DFT results

Na2 O6 Te1 Ti1 (R3) was studied in G₀W₀@r2SCAN, where its computed lowest direct QP bandgap (G0W0, before subtracting the exciton binding energy) equals 5.45 eV. Within r2SCAN, Ca1 Cu2 Si1 (P63/mmc) is found to have a degree of cancellation of the positive thermal expansivity contribution by negative-γ phonon modes at T = 300 K (r2SCAN meta-GGA) of 0.00 % and a r2SCAN full-QHA average linear CTE at 300 K of 16.3 ×10⁻⁶ K⁻¹. Within r2SCAN, Mg3 Mn1 Te4 (P-4m2) is found to have a K0 of 38 GPa. Within PBEsol, Cd1 In2 Sc1 (P4/mmm) is found to have a ρ(300 K) for 8 nm × 8 nm wire of 25.2 micro-ohm cm. Within r2SCAN, Sc2 Zn3 (I4/mmm) is found to have an E_form of -0.3 eV per atom. Y4ZnTe3 (Cmcm) (wavelength: 633, thickness: 10) was studied in r2SCAN+rVV10, from the optical spectrum, where its Drude plasma frequency equals 3.01 eV. AgCd2InS4 (Cm) was studied in HSE06, where its computed smallest valence-to-conduction band separation at the same k-point equals 1.23 eV. Within Boltzmann transport with scattering in proportion to the density of states (r2SCAN's bands fitted to HSE06's, with spin-orbit coupling), zinc blende GeSi (temperature: 600, bands: hse06, doping: 19) is found to have a Seebeck coefficient at 600 K and an electron concentration of 10¹⁹ cm⁻³ (scattering rate proportional to the DOS) of -351 μV K⁻¹ and a thermopower at 600 K for 10¹⁹ cm⁻³ hole doping with a scattering rate proportional to the density of states of 269 μV K⁻¹.